AM05 gives ZnCu6Si [P-6m2] a formation energy of -0.11 eV/atom.